DFT results

Within r²SCAN+rVV10, LaNi2Ge2 (I4/mmm) is found to have an E_f of -0.7 eV/atom.

Within r²SCAN, Fe4CoNiIr2 (R-3m, #166) is found to have an E_f of -0.1 eV/atom.

Within DD-RSH-CAM with spin-orbit coupling, CsYSiS4 (P212121, #19) is found to have a calculated bandgap energy of 4.9 eV. Measurements on CsYSiS4 (orthorhombic) find a band gap of 3.8 eV.

Within r²SCAN, KIrSn4 (I4/mcm, #140) is found to have a total magnetic moment per atom of 0.0 μB/atom.

GdWRu2 (Fm-3m, #225) was studied in r²SCAN, where its E_f equals 0.1 eV/atom.

La3(CN2)4I (P21/m, #11) was studied in r²SCAN+rVV10, where its calculated min. direct gap equals 2.61 eV.

V3O7 (P63/m, #176) was studied in r²SCAN+U, where its D_calc equals 2.84 g/cm3, its signed distance to the hull of all other phases (positive above) equals 46 meV per atom and its D(EF) equals 0.15 per eV per atom. Experiment gives V3O7 (C2/c) a density of 3.46 g/cm³ (single crystal, macroscopic density).

Cu2ZnGeSe4 (P-42c, #112) was studied in r²SCAN, where its signed distance to the hull of all other phases (positive above) equals 3 meV per atom and its E_coh per atom equals 3.35 eV/atom.

Within r²SCAN linear response, mean field, Sc2VTe4 (Cm, #8) is found to have a linear-response MFA antiferromagnetic transition temperature T_N of 92 K.

Within r²SCAN, LiVFeSi (F-43m, #216) is found to have an E_f of -0.3 eV/atom.

CdZnS2Cl (P-3m1) was studied in rev-vdW-DF2, where its mean atomic volume equals 22 Å³ per atom.

Na2CrReO6 (C2/m, #12) was studied in r²SCAN+U, where its mean atomic volume equals 11 Å³ per atom.